According to r2SCAN + one-dimensional multiphonon theory with HSE06 coupling, substitutional Sb paired with substitutional Au in elemental silicon (net magnetization 1 μB (q = +1), 2 μB (q = 0)) (remark: the spin is unsure; the carrier changes its orbital on the way; from an extrapolated curve; such values missed their lab check badly, and real capture can be far faster) has a hole capture cross section by direct multiphonon emission at room temperature for the defect in charge state 0 of 1.3e-14 cm².
According to rev-vdW-DF2, CCHO on Ir(111) has a nearest surface Ir distance from adsorbate C of 2.02 angstrom, a C–C bond distance in the adsorbate of 1.49 angstrom, a carbon–hydrogen bond length in the adsorbate of 1.12 angstrom and a carbon–oxygen bond length in the adsorbate of 1.21 angstrom.
At the optB88-vdW//r2SCAN+rVV10 level, the reaction [C6H6N]* + MoO2Cl2 → Cl* + [C6H6N]MoO2Cl at a full inhibitor layer of aniline (bound by aniline + OH* → C6H6N* + H2O; 4.3 per nm²), less one molecule per cell, on non-crystalline InGaZnO$_4$ with 6.9 surface OH groups per square nanometer (supercell area of 1.16 nm²) (remark: not checked against measurements; an unconfirmed saddle; one patch of a glass that a learned potential made; the slab has a lower form) shows an E$_{TS}$ relative to the separated reactants of -0.20 eV and an activation barrier from the adsorbed state of 0.90 eV.
At the r2SCAN on r2SCAN+rVV10 geometries level, a surface Rh atom (bonded to H and 9 Rh, and to Si of the adsorbate; 0.1 Å above the adsorbate-free surface's top heavy atom; one of 2 alike) beside reacted SiH2(NMe2)2 (split into C4H12N2Si (on Rh) and 2 × H (on Rh)) on clean (111) surface of rhodium (θ = 1.01 nm⁻²) (remark: other products may be lower) shows an atoms-in-molecules (AIM) charge on Rh in the ground state of -0.36 e and a Q$_{Bader}$ of Rh (final state, incl. core-hole charge) of -0.40 e.
According to HSE06, one added water molecule (whole or as two hydroxyls) in amorphous In-Ga oxide (In:Ga = 1:1) (at a site beside a void where it rests at charge 0 as two hydroxyls, with O bonded to Ga at 1.86 Å, In at 2.05 Å, and O bonded to In at 2.12 Å, In at 2.17 Å) (remark: a learned potential made the glass; not checked against measurements, and a related check on crystals missed; one site in one model; includes a lasting rearrangement of the glass) has a relative energy of the two-OH form (intact molecule taken as zero) of -0.54 eV.
At the BEEF-vdW on rescaled rev-vdW-DF2 geometries level, the RhAl(110) slab with one Sb atom substituted at the Al site 4.3 Å below its Al/Rh-terminated surface (remark: the same calculation in rev-vdW-DF2 missed its lab check on pure metals) shows a ΔE for host + SbH$_3$(g) → host with Sb in place of one Al + 3/2 H$_2$(g) + Al(s) of 1.42 eV.
At the r2SCAN+rVV10 level, the reaction Si-O + NH3 → Si-NH2 + H-O of one molecule with one Si-O bond in organosilicate glass (SiCOH) with one methyl group to each Si (modelled as Si22C22O33H66) (at one 1.65 Å bond picked for a low transition state and for a low product, with the attacked Si bonded to 3 O and 1 C, and the leaving O to 2 Si at an angle of 128° to the bond, at the transition state) (remark: the glass is a bond-switching model) shows a q$_{Bader}$(attacked Si) of 3.12 e, a q$_{Bader}$(leaving O) of -1.56 e, a partial charge (Bader) on the molecule's N of -1.49 e and a transferred-H Bader charge of 0.56 e.
At the LAK on r2SCAN geometries level, a Ga atom (neighbours O at 1.78, 1.84 and 1.89 Å; H at 1.71 Å; nearest metal Zn at 2.98 Å; 1.71 Å from the defect) at an O vacancy holding one H (charge -1; as H on metal; the missing O was bonded to 1 In and 2 Ga; nearest metals Ga at 1.9 Å, In at 2.0 Å, Ga at 2.7 Å, Zn at 3.1 Å and Zn at 3.3 Å) in a-In–Ga–Zn–O with cation ratio In:Ga:Zn = 2:1:1 (remark: such values missed their lab check; a learned potential made the glass; it may ionize in a larger cell; metals trap two of the electrons, and in HSE06 such forms are almost never as stable as charge +1) shows a nuclear quadrupole coupling constant C_Q of ⁷¹Ga of -23.4 MHz and an EFG asymmetry parameter η of 0.55.
At the scalar-relativistic ωB97M-V level, an isolated pair of neutral Mn atoms (lowest electronic state found, head-on collision, by centre-of-mass energy) (remark: not checked against measurements) shows a classical turning point at 3 eV of 1.864 angstrom, a classical turning point at 10 eV of 1.322 angstrom, a classical turning point at 30 eV of 1.109 angstrom, a classical turning point at 100 eV of 0.889 angstrom, a classical turning point at 300 eV of 0.692 angstrom and a classical turning point at 1000 eV of 0.510 angstrom.
At the r2SCAN-D4//ωB97X-D3(BJ) level, gaseous Fe(CO)2(NO) (name: dicarbonyl(nitrosyl)iron) (remark: not checked against measurements) shows an IE_v of 8.00 eV, an IE_ad of 7.69 eV and a vertical electron affinity of 1.60 eV.
At the PBEsol level, rutile TiO$_2$ with 1 Pb_Ti and 1 V_O per 8-f.u. cell (lowest-energy configuration in the search, zero-stress geometry, symmetry Cm) (remark: not checked against measurements; the rutile cell is partly reconstructed) shows an ω$_{min}$ of the optical phonons at Γ (23-atom cell, nonanalytic term excluded) of 63 1/cm and a frequency of the highest zone-center optical mode (23 atoms per cell, no LO/TO splitting) of 835 1/cm.
According to PBEsol ΔSCF on r2SCAN+rVV10 geometries, a C atom (in C4HF6; bonded to F and 2 C) of reacted hexafluorobutadiene (turned into C4HF6 (with H from the slab, on Ru)) on Ru(0001) surface with a monolayer of hydrogen adsorbed at fcc hollow sites (θ = 0.99 nm⁻²) (remark: its lab check passed, but had no case like this; other products may be lower) has a C 1s core-level binding energy relative to E$_F$ (calibrated against one experimental peak) of 286.65 eV.
At the r2SCAN+rVV10 level, Ruddlesden-Popper Ca3Ti2O7 ((001) film at 0% biaxial strain, space group Cmc21, the ideal Ruddlesden-Popper cell's axes a ≤ b) (remark: not checked against measurements) shows a unit-cell dimension a of 3.824 angstrom, a length of lattice vector b of 3.824 angstrom, a cell parameter along the c axis of 19.352 angstrom, a volume per formula unit of 141.47 Å3 and an average bond angle at anions shared by neighboring octahedra of 156.4 degrees.
According to HSE06, diffusion of interstitial B in gallium(III) arsenide (path: the lowest for long-range travel, charge -1) (remark: a rival form or path lies close; the same calculation in r2SCAN missed its lab check) has a minimum eigenvalue of ΔP$_{ij}$ = P$_{ij}$(saddle) − ⟨P$_{ij}$(ground state)⟩, averaged over orientations, P being the elastic dipole tensor (positive for expansion) of -1.2 eV, a middle eigenvalue of ΔP = P$_{saddle}$ − ⟨P$_{ground}$ state⟩, with ⟨ ⟩ the average over orientations (positive for lattice expansion) of 0.3 eV and a highest principal value of the activation elastic dipole tensor (saddle point minus orientation-averaged ground state, positive for expansion) of 3.8 eV.
According to HSE06-D3(BJ)//r2SCAN+rVV10, MoCl5 adsorbed on a full inhibitor layer of ethanol (bound by EtOH + OH* → C2H5O* + H2O; 5.6 per nm²), less one molecule per cell, on Cu$_2$O(100) surface bearing 5.6 bridging OH groups per nm², representing the native oxide of copper (supercell area of 1.43 nm²) (remark: not checked against measurements) has a molecular ΔE$_{ads}$ (negative for binding) of -1.79 eV.
At the r2SCAN on HSE06 geometries level, a vacancy on the O sublattice paired with a C-for-Si substitution in alpha-quartz silicon dioxide (charge +1, spin 1/2, about C1 symmetry, nucleus: O with 1 C at 1.28 Å and 1 Si at 1.71 Å, 4.05 Å from the atom with the most spin) (remark: this charge is never the stable one) shows a C$_Q$(¹⁷O) of -9.11 MHz and an atomic spin population (Voronoi partitioning) of 0.009 electrons.
At the HSE06 ΔSCF on r2SCAN+rVV10 geometries level, a surface Hf atom (bonded to 6 O, and to O of the adsorbate; 1.6 Å below the adsorbate-free surface's top heavy atom; one of 2 alike) beside the adsorbed product of the step O-H* + Ti(OiPr)4 → O-Ti(OiPr)3* + iPrOH on hydroxylated monoclinic HfO2(-111), with 2.3 terminal OH and 2.3 bridging OH per nm² (coverage 0.76 per nm²) (remark: its lab check passed, but had no case like this; its calibration, in a metal, may not carry over; the product may have lower forms; less sure for a transition metal in a compound) shows a BE(Hf 4f7/2) relative to E$_{vac}$ of the surface prior to adsorption (single-line experimental calibration) of 21.44 eV.
According to r2SCAN+rVV10, cation-codoped polar orthorhombic HfO$_2$ containing Sc (9.38% of cation sites) and P (9.38% of cation sites) (zero pressure, one Hf$_{26}$Sc$_3$P$_3$O$_{64}$ SQS) (remark: not checked against measurements) has an arithmetic mean of the Voigt and Reuss bulk moduli of 157 GPa and a VRH shear modulus of 80 GPa.
According to LDA, tetragonal (P42/nmc) ZrO2 with Al on 6.25% of the cation sites and compensating vacancies on 1.56% of the O sites (clamped to the polar phase's (001) plane at -2% biaxial strain, in its own lowest orientation, one quasi-random Zr30Al2O63 cell) (remark: not checked against measurements) has a pseudocubic lattice parameter, shortest axis of 4.900 angstrom, a b$_{pc}$ (a$_{pc}$ ≤ b$_{pc}$ ≤ c$_{pc}$) of 5.056 angstrom and a longest pseudocubic lattice constant of 5.086 angstrom.
According to r2SCAN+rVV10, a freestanding ZrO$_2$ membrane with (111) faces and 5 cation layers, derived from the polar oIII polymorph (Pca2_1) (polar along c, each face carrying 1 HF per 46 Å² surface cell) (remark: not checked against measurements; it may have no barrier to the lower form; sensitive to the arrangement of H; only metastable; the k-mesh can miss a band edge) has a depth of the bulk conduction band minimum below the vacuum level of the positive polar face of 2.69 eV and an electron affinity of the P− face measured from the bulk E$_C$ of 4.18 eV.
According to r2SCAN+rVV10, a surface O atom (bonded to 2 Ga, and to Hf of the adsorbate; 1.8 Å below the adsorbate-free surface's top heavy atom) beside the adsorbed product of the step O-H* + HfCl4 → O-HfCl3* + HCl on hydroxylated β-Ga2O3(010), with 5.8 terminal OH and 5.8 bridging OH per nm² (coverage 0.73 per nm²) (remark: the product may have lower forms) has a shortest O–Ga bond length of 1.85 angstrom, a longest O–Ga bond of 1.94 angstrom and a d(O–Hf_ads) of 2.04 angstrom.
According to rev-vdW-DF2, an ordered monolayer of the carboxylic acid C5H10O2 (R-COOH → RCOO* + H*, R = butyl, H* on a surface anion) on clean monoclinic WO$_3$(001) (areal density 1.84 nm⁻², 1-molecule supercell) (remark: protons moved, so the layer isn't quite the equation's product) has a number of gauche torsions along the tails, N$_g$ of 0 per cell, a mean number of surface anchoring bonds of 1 per molecule and a molecule–substrate bond length d(O–W) of 2.20 angstrom.
According to ωB97M-V//ωB97X-D3(BJ), the gas-phase electron-impact dissociative ionization RuH$_2$Cl$_2$ + e⁻ → Cl⁺ + RuH$_2$Cl + 2e⁻ (remark: not checked against measurements; a species has a lower, rearranged form) has a minimum energy thermochemically required for the reaction at 0 K of 16.60 eV.
According to r2SCAN, a Zn atom (bonded to 5 O; to 4 O without the defect; 3.87 Å from the defect) at interstitial H (charge -1; as a hydroxyl; nearest metals Ga at 2.3 Å, Zn at 2.5 Å, Ga at 2.8 Å, Zn at 2.8 Å and Ga at 2.9 Å) in a-In–Ga–Zn–O with cation ratio In:Ga:Zn = 1:3:2 (remark: such values missed their lab check; a learned potential made the glass; metals trap two of the electrons, and in HSE06 such forms are almost never as stable as charge +1) has a QCC C_Q for Zn-67 of 9.5 MHz and an EFG asymmetry parameter η of 0.74.